First-principles data

Task: estimate the B3LYP-D4/C-PCM result for the third transition state in the aqueous cleavage of the Hf-O bond of Hf(OH)3-OHf(OH)3 (a cluster model of HfO2) by HF (1 further explicit water, etchant at 1 mol/L, a path on which the metal first binds the new group; at this point: Hf-O breaks).
Answer: internuclear distance of the scissile Hf–O bond to the leaving group 3.185 Å and imaginary frequency magnitude 106 cm^-1

Task: estimate the ωB97X-D3(BJ) result for the pre-reaction complex of the gas-phase ligand exchange HfH(CH<sub>3</sub>O)<sub>3</sub> + BH<sub>3</sub> → HfH<sub>2</sub>(CH<sub>3</sub>O)<sub>2</sub> + BH<sub>2</sub>OCH<sub>3</sub> (singlet state).
Answer: r(Hf–O) of the scissile bond 1.92 Å, Mayer bond order of the Hf–O bond broken in the reaction 1.05, r(B–H) of the scissile bond 1.25 Å, Mayer bond order of the B–H bond broken in the reaction 0.73, separation of the hafnium and hydrogen atoms between which the reaction forms a bond 2.19 Å and MBO(Hf–H) for the bond formed during the reaction 0.23

Q: What does ωB97X-D3(BJ) give for the transition state of the gas-phase reaction Hf(CH3)2Cp2 + HOSiH2OSiH2OH → Hf(OSiH2OSiH2OH)(CH3)Cp2 + CH4 (singlet path; path: direct proton transfer from the second OH; second reactant: a molecular model of a pair of neighbouring silanols; surface modeled: silica)?
A: The incipient Hf–O bond distance is 2.38 Å, the Mayer bond order between the bond-forming Hf and O atoms is 0.37, the incipient H–C bond distance is 2.37 Å, the Mayer bond order between the bond-forming H and C atoms is 0.05, the incipient H–O bond distance is 3.21 Å and the Mayer bond order between the bond-forming H and O atoms is 0.00.